Calculated properties

At the r2SCAN+rVV10//rev-vdW-DF2 level, SiCl2I2* → SiCl2I* + I* on Si-terminated TiSi(210) (b < c < a) (remark: the same calculation in rev-vdW-DF2 missed its lab check; an adsorbate has partly split; the barrier may be too low, as DFT didn't follow the whole path; it probably has a faster way to split) shows an Ea from the adsorbed reactant of 0.04 eV. At the B3LYP-D4/C-PCM level, the TS2 structure on the Mo–O cleavage pathway of MoO2(OH)-OMoO2OH (a molecular model of MoO3) reacting with H3PO4 in water (3 further explicit waters, etchant at 1 mol/L, a path on which the metal first binds the new group; at this point: Mo-O breaks) shows a length of the Mo–O bond to the leaving group of 2.964 Å and an abs(ν_imag) of 86 1/cm. According to HSE06 on r2SCAN geometries, an O vacancy holding one H (charge 0; as H on metal; the missing O was bonded to 2 Ga and 2 Zn; nearest metals Zn at 1.8 Å, Ga at 1.9 Å, Zn at 2.2 Å, Ga at 2.3 Å and Ga at 3.2 Å) in a-Ga-Zn-O (cation ratio Ga:Zn = 5:1) (remark: not checked against measurements; a learned potential made the glass; this form is never the stable one in HSE06) has an RMS field spread σB of the whole In, Ga and H EPR hyperfine pattern about its center of gravity of 67.1 mT, an RMS field spread σB of the whole In, Ga and H EPR hyperfine pattern about its center of gravity (largest single-nucleus contribution excluded) of 17.9 mT and a participation ratio (PR) of the spin density as a fraction of a roughly 170-atom cell of 0.039. According to r²SCAN, an O atom (neighbours Zn at 1.98 Å (which has 3 O), Zn at 1.98 Å (4 O), In at 2.09 Å (5 O), In at 2.18 Å (6 O); 2.69 Å from the defect) at an O vacancy holding two H (charge 0; as two H on metals; the missing O was bonded to 1 In and 3 Zn; nearest metals Zn at 1.9 Å, Zn at 2.1 Å, Zn at 2.3 Å, In at 2.6 Å and Zn at 3.1 Å) in amorphous mixed oxide of indium, gallium and zinc in the atomic proportions 1:1:4 (remark: not checked against measurements; a learned potential made the glass; with the core hole its sign may differ) has an initial-state ΔBE(O 1s) vs. the O mean in the defect-free film of 0.46 eV and an initial-state ΔBE(O 1s) vs. the same atom without the defect of 0.50 eV.